First-principles data

Compound, Space group, Case, Method, Remark, Result
orthorhombic Hf3Rh, Cmcm, -, r2SCAN, -, enthalpy of formation -0.44 eV atom⁻¹
monoclinic PdTe5, P2/m, -, "the Boltzmann equation for a metal (r²SCAN, scaled by Ziman's formula, with PBEsol's spin-orbit correction)", -, "ρ_ph(77 K) from Ziman's formula (r2SCAN, with any SOC correction) 11.59 μΩ-cm"
Zn2WO4, C2/c, -, r²SCAN's bands fitted to HSE06's (with spin-orbit coupling), -, "HSE06 band gap of the underlying bands, including spin–orbit coupling 1.83 eV"
tetragonal ZnBeTe2, P-4m2, -, r²SCAN+rVV10, -, "r2SCAN-BTE κ_l ∥ a at 300 K 22.62 W/m·K; b-axis lattice thermal conductivity at 300 K from the Boltzmann transport equation with r2SCAN 22.62 W/m·K; κ_L along c at 300 K (r2SCAN-BTE) 18.85 W/m·K; Λ at κ_cum/κ_L = 0.5 (r2SCAN phonon BTE, 300 K) 119.4 nm; κ_L (avg., isotopically pure, 300 K, r2SCAN-BTE) 23.38 W/m·K; relative weight of four-phonon processes in the scattering of heat-conducting phonons at 300 K (r2SCAN Boltzmann transport) 11.7 %"
orthorhombic Ba2In2O5, -, "temperature: 300, mass of: In, mass: 45.0", "Boltzmann equation in r²SCAN, with In's mass set to 45", -, "share of κ_lat due to interband phonon tunnelling at 300 K (r2SCAN, Boltzmann equation, mass substitution on one element) 15.28 %; relative weight of four-phonon processes in the scattering of heat-conducting phonons at 300 K after changing the mass of one atomic species (r2SCAN Boltzmann transport) 8.1 %; κ-weighted median phonon MFP at 300 K with mass substitution on one element (Boltzmann transport, r2SCAN meta-GGA) 38.7 nm; a-axis lattice thermal conductivity κ_lat at 300 K with mass substitution on one element (r2SCAN, phonon BTE) 2.95 W/m·K; phonon thermal conductivity along the b axis at T = 300 K from r²SCAN Boltzmann transport calculations with the mass of one atomic species modified 2.99 W/m·K; κ_ph ∥ c (300 K, phonon BTE, DFT-r2SCAN, modified mass for one element) 3.40 W/m·K"
monoclinic Ag3FeV2O8, C2/c, -, Boltzmann equation in r²SCAN, -, "relative coherence contribution to the lattice thermal conductivity at 300 K (BTE, r2SCAN) 52.23 %"
CdCo2O4, Fd-3m, "temperature: 300, mass of: Cd, mass: 65.4", "Boltzmann equation in r²SCAN, with Cd's mass set to 65.4", -, "share of κ_lat due to interband phonon tunnelling at 300 K (r2SCAN, Boltzmann equation, mass substitution on one element) 3.38 %; relative weight of four-phonon processes in the scattering of heat-conducting phonons at 300 K after changing the mass of one atomic species (r2SCAN Boltzmann transport) 2.9 %; κ-weighted median phonon MFP at 300 K with mass substitution on one element (Boltzmann transport, r2SCAN meta-GGA) 73.0 nm; a-axis lattice thermal conductivity κ_lat at 300 K with mass substitution on one element (r2SCAN, phonon BTE) 25.57 W/m·K; phonon thermal conductivity along the b axis at T = 300 K from r²SCAN Boltzmann transport calculations with the mass of one atomic species modified 25.57 W/m·K; κ_ph ∥ c (300 K, phonon BTE, DFT-r2SCAN, modified mass for one element) 25.57 W/m·K"
hexagonal CaCdSn(11-20) slab, P-62m, -, r2SCAN, -, surface energy per unit area 0.82 J/m2
MgCd3S4, Pmn21, -, HSE06, -, average volume per atom 24.7 A^3/atom
cubic perovskite BaNbO3, -, -, anisotropic Eliashberg theory in r²SCAN, -, "superconducting transition temperature from anisotropic Eliashberg theory in r2SCAN, including any correction for spin-orbit coupling 0.0 K"
MgMnTe2, P-4m2, -, r2SCAN, -, density 4.26 g/cm3; signed distance to the hull of all other phases (positive above) 14 meV/atom; energy of cohesion 3.19 eV atom⁻¹
antiperovskite Fe3GaC(10-11) slab, -, -, r2SCAN, -, surface energy per unit area 1.74 J/m2
Ca3SnSe4, P4/mmm, (001) surface, r²SCAN+rVV10, -, surface energy per unit area 0.44 J/m2
CdAlSbSe, R3m, (11-20) surface, r2SCAN, -, E_vac − E_VBM 5.35 eV
Ba2UN3, C2/c, -, r2SCAN, the magnetic order is undecided, net spin moment 0.00 μ_B/atom
Sr2Cu(OH)6, P21/c, -, "r²SCAN+U, with HSE06's ε∞", -, low-frequency dielectric constant 11.2
monoclinic K3GdI6, P21/c, -, r2SCAN, the magnetic order is undecided, net spin moment 0.70 μ_B/atom
orthorhombic LaMn6Ge6, Cmmm, -, r2SCAN, -, net spin moment 0.00 μ_B/atom
rhombohedral MgSb2Te4, R-3m, -, HSE06, -, net spin moment 0.00 μ_B/atom
tetragonal NbNi2Al5, I4/mmm, -, r2SCAN, -, "phonon-limited resistivity at 300 K along the most conductive direction (r2SCAN, with any spin-orbit correction) 13.53 μΩ-cm"
orthorhombic Ca2ZnAsN, Imma, -, HSE06, -, computed energy gap 0.00 eV
monoclinic Ag2CdSiTeS3, Cm, -, B3LYP, without LO-TO splitting, top zone-centre optical mode 476 cm⁻¹
hexagonal PrMgTl, P-62m, -, "r²SCAN, with independent particles", -, extinction coefficient k of the film at 248 nm 2.47; real part of the film's complex refractive index at 248 nm 1.36
chalcopyrite CuGaS2, I-42d, -, an optimally tuned hybrid (PBE-based), -, tuned fraction of short-range exact exchange 24.9 %; Wannier function spread (tuning orbital) 3.65 Å²